Simulation summary

- cobalt (P6₃/mmc), brittle cleavage along a (0001) sheet of Au solutes occupying Co lattice sites, 4.78 Au per nm² or 1 per 4 primitive cells of the plane, neutral cell, cut between atomic planes 1.98 Å apart: DFT (PBEsol) decohesion stress at 0.25 Å opening without atomic relaxation 26.3 GPa, decohesion stress at 0.45 Å opening without atomic relaxation 32.0 GPa, decohesion stress at 0.51 Å opening without atomic relaxation 32.3 GPa, decohesion stress at 0.65 Å opening without atomic relaxation 31.2 GPa, decohesion stress at 0.9 Å opening without atomic relaxation 26.3 GPa, decohesion stress at 1.4 Å opening without atomic relaxation 15.1 GPa
- molybdenum (Im-3m), (100) cleavage through a layer of interstitial B, 2.52 B per nm² or 1 per 4 primitive cells of the plane, neutral cell, cut between atomic planes 1.58 Å apart: r2SCAN meta-GGA (remark: r2SCAN probably overstates the clean faces' magnetism) decohesion stress at 0.25 Å opening without atomic relaxation 30.7 GPa, decohesion stress at 0.45 Å opening without atomic relaxation 38.9 GPa, decohesion stress at 0.59 Å opening without atomic relaxation 40.2 GPa, decohesion stress at 0.65 Å opening without atomic relaxation 40.1 GPa, decohesion stress at 0.9 Å opening without atomic relaxation 36.5 GPa, decohesion stress at 1.4 Å opening without atomic relaxation 25.6 GPa
- iridium oxide (P4₂/mnm), brittle cleavage parallel to the (100) crystallographic plane, rutile-type structure, cut between atomic planes 0.53 Å apart, with O outermost on both sides: r2SCAN meta-GGA (remark: r2SCAN probably overstates the clean faces' magnetism) decohesion stress at 1.4 Å opening without atomic relaxation 14.9 GPa, decohesion stress at 1.9 Å opening without atomic relaxation 5.97 GPa, decohesion stress at 2.6 Å opening without atomic relaxation 1.70 GPa, decohesion stress at 3.6 Å opening without atomic relaxation 0.30 GPa
- magnesium oxide (Fm-3m), brittle cleavage parallel to the (111) crystallographic plane, cut between atomic planes 1.21 Å apart, with O outermost on one side and Mg on the other: r2SCAN meta-GGA decohesion stress at 0.15 Å opening without atomic relaxation 32.5 GPa, decohesion stress at 0.3 Å opening without atomic relaxation 56.8 GPa, decohesion stress at 0.45 Å opening without atomic relaxation 73.3 GPa, decohesion stress at 0.6 Å opening without atomic relaxation 83.1 GPa, decohesion stress at 0.8 Å opening without atomic relaxation 87.2 GPa, decohesion stress at 1.05 Å opening without atomic relaxation 80.1 GPa
- pentatitanium trisilicide (P6₃/mcm), brittle cleavage parallel to the (0001) crystallographic plane, Mn5Si3-type structure, cut between atomic planes 1.28 Å apart, with Ti outermost on one side and Ti and Si on the other: r2SCAN meta-GGA (remark: r2SCAN probably overstates the clean faces' magnetism) decohesion stress at 1.05 Å opening without atomic relaxation 20.6 GPa, decohesion stress at 1.4 Å opening without atomic relaxation 15.1 GPa, decohesion stress at 1.9 Å opening without atomic relaxation 9.16 GPa, decohesion stress at 2.6 Å opening without atomic relaxation 4.22 GPa, decohesion stress at 3.6 Å opening without atomic relaxation 1.41 GPa
- Mg (P63/mmc), cleavage on the (0001) plane, cut between atomic planes 2.57 Å apart: r2SCAN meta-GGA decohesion stress at 1.05 Å opening without atomic relaxation 6.33 GPa, decohesion stress at 1.4 Å opening without atomic relaxation 4.37 GPa, decohesion stress at 1.9 Å opening without atomic relaxation 2.48 GPa, decohesion stress at 2.6 Å opening without atomic relaxation 1.17 GPa, decohesion stress at 3.6 Å opening without atomic relaxation 0.36 GPa
- HfB2 (P6/mmm), cleavage on the (0001) plane, AlB2-type structure, cut between atomic planes 1.74 Å apart, with B outermost on one side and Hf on the other: r2SCAN meta-GGA (remark: r2SCAN probably overstates the clean faces' magnetism) decohesion stress at 1.05 Å opening without atomic relaxation 45.2 GPa, decohesion stress at 1.4 Å opening without atomic relaxation 35.2 GPa, decohesion stress at 1.9 Å opening without atomic relaxation 19.8 GPa, decohesion stress at 2.6 Å opening without atomic relaxation 7.27 GPa, decohesion stress at 3.6 Å opening without atomic relaxation 1.37 GPa
- Cu (Fm-3m), cleavage through a sheet of Ru on Cu sites in the (100) plane, 3.92 Ru per nm² or 1 per 4 primitive cells of the plane, neutral cell, cut between atomic planes 1.79 Å apart: r2SCAN meta-GGA decohesion stress at 2.2 Å opening without atomic relaxation 4.97 GPa
- platinum diselenide (P-3m1), brittle cleavage parallel to the (0001) crystallographic plane, 1T polytype, cut between atomic planes 2.70 Å apart, with Se outermost on both sides: r2SCAN+rVV10 decohesion stress at 0.15 Å opening without atomic relaxation 0.57 GPa, decohesion stress at 0.3 Å opening without atomic relaxation 0.96 GPa, decohesion stress at 0.45 Å opening without atomic relaxation 1.24 GPa, decohesion stress at 0.6 Å opening without atomic relaxation 1.42 GPa, decohesion stress at 0.8 Å opening without atomic relaxation 1.53 GPa, decohesion stress at 0.9 Å opening without atomic relaxation 1.54 GPa
- boron arsenide (F-43m), brittle cleavage parallel to the (110) crystallographic plane, cut between atomic planes 1.69 Å apart, with B and As outermost on both sides: r2SCAN meta-GGA decohesion stress at 1.4 Å opening without atomic relaxation 18.9 GPa, decohesion stress at 1.9 Å opening without atomic relaxation 7.70 GPa, decohesion stress at 2.6 Å opening without atomic relaxation 2.11 GPa, decohesion stress at 3.6 Å opening without atomic relaxation 0.37 GPa
- ZnTe (F-43m), cleavage on the (100) plane, cut between atomic planes 1.53 Å apart, with Zn outermost on one side and Te on the other: r2SCAN meta-GGA decohesion stress at 1.05 Å opening without atomic relaxation 16.1 GPa, decohesion stress at 1.4 Å opening without atomic relaxation 13.9 GPa, decohesion stress at 1.9 Å opening without atomic relaxation 7.14 GPa, decohesion stress at 2.6 Å opening without atomic relaxation 2.30 GPa, decohesion stress at 3.6 Å opening without atomic relaxation 0.57 GPa